Simulation summary

| Crystal | Symmetry | Theory | Result |
|---|---|---|---|
| orthorhombic Si<sub>15</sub>C | Amm2 | SevenNet-0 (machine-learned potential) | Hill shear modulus 42.04 GPa; E<sub>VRH</sub> 108.7 GPa |
| trigonal Zn<sub>6</sub>Se<sub>5</sub>Te | P3m1 | SevenNet-0 (machine-learned potential) | Hill shear modulus 19.77 GPa; E<sub>VRH</sub> 52.87 GPa; elastic constant C<sub>11</sub> 81.44 GPa; elastic constant C<sub>12</sub> 44.67 GPa; elastic constant C<sub>13</sub> 34.71 GPa; elastic constant C<sub>33</sub> 95.84 GPa |
| trigonal ordered MgS<sub>0.5</sub>Te<sub>0.5</sub> | P3m1 | PET-MAD-S 1.6+D3(BJ) (machine-learned potential) | Hill shear modulus 18.08 GPa; E<sub>VRH</sub> 47.95 GPa; elastic constant C<sub>11</sub> 72.03 GPa; elastic constant C<sub>12</sub> 34.76 GPa; elastic constant C<sub>13</sub> 31.26 GPa; elastic constant C<sub>33</sub> 74.60 GPa |
| trigonal ordered Mg<sub>0.5</sub>Cd<sub>0.5</sub>Co<sub>2</sub>O<sub>3</sub> | P3m1 | CHGNet 0.3.0 (machine-learned potential) | Hill shear modulus 18.92 GPa; E<sub>VRH</sub> 53.26 GPa; elastic constant C<sub>11</sub> 122.7 GPa; elastic constant C<sub>12</sub> 82.07 GPa; elastic constant C<sub>13</sub> 81.85 GPa; elastic constant C<sub>33</sub> 126.2 GPa |
| NaCl-type magnesium telluride | - | PBE+D4 | Hill shear modulus 36.66 GPa; E<sub>VRH</sub> 88.06 GPa |
| rhombohedral ordered CdSe<sub>0.2</sub>Te<sub>0.8</sub> | R3m | Stillinger-Weber (force field) | Hill shear modulus 21.52 GPa; E<sub>VRH</sub> 55.62 GPa; elastic constant C<sub>11</sub> 75.47 GPa; elastic constant C<sub>12</sub> 30.52 GPa; elastic constant C<sub>13</sub> 27.69 GPa; elastic constant C<sub>33</sub> 78.50 GPa |
| SrSi2 | P4332 | PET-OMat-S (machine-learned potential) | Hill shear modulus 29.97 GPa; E<sub>VRH</sub> 76.80 GPa; elastic constant C<sub>11</sub> 83.84 GPa; elastic constant C<sub>12</sub> 45.81 GPa; elastic constant C<sub>44</sub> 40.66 GPa; ν<sub>H</sub> 0.281 |
| rhombohedral scandium aluminum phosphide ScAlP<sub>2</sub> | R3m | PET-OMat-S (machine-learned potential) | Hill shear modulus 16.68 GPa; E<sub>VRH</sub> 46.24 GPa; elastic constant C<sub>11</sub> 98.45 GPa; elastic constant C<sub>12</sub> 45.48 GPa; elastic constant C<sub>13</sub> 48.65 GPa; elastic constant C<sub>33</sub> 130.4 GPa |
| trigonal lutetium indium nitride LuInN<sub>2</sub> | P3m1 | PET-OMAD-S (machine-learned potential) | Hill shear modulus 41.31 GPa; E<sub>VRH</sub> 110.5 GPa; elastic constant C<sub>11</sub> 172.6 GPa; elastic constant C<sub>12</sub> 74.31 GPa; elastic constant C<sub>13</sub> 93.79 GPa; elastic constant C<sub>33</sub> 155.4 GPa |
| trigonal CaPb<sub>2</sub>PSb | P3m1 | PET-MAD-S 1.6 (machine-learned potential) | Hill shear modulus 9.40 GPa; E<sub>VRH</sub> 25.38 GPa; elastic constant C<sub>11</sub> 62.16 GPa; elastic constant C<sub>12</sub> 21.38 GPa; elastic constant C<sub>13</sub> 15.23 GPa; elastic constant C<sub>33</sub> 35.85 GPa |
| orthorhombic HTiS<sub>2</sub> | Cmcm | PET-OMat-S (machine-learned potential) | Hill shear modulus 31.76 GPa; E<sub>VRH</sub> 82.99 GPa; ν<sub>H</sub> 0.307; longitudinal sound speed in the polycrystalline material 6.104 km/s; polycrystalline transverse sound velocity 3.223 km/s; θ<sub>D</sub>^el 431.7 K |
| rhombohedral zirconium molybdenum silicide ZrMoSi<sub>2</sub> | R-3m | PET-MAD-S 1.6 (machine-learned potential) | Hill shear modulus 54.27 GPa; E<sub>VRH</sub> 143.7 GPa; elastic constant C<sub>11</sub> 196.4 GPa; elastic constant C<sub>12</sub> 84.99 GPa; elastic constant C<sub>13</sub> 117.9 GPa; elastic constant C<sub>33</sub> 194.1 GPa |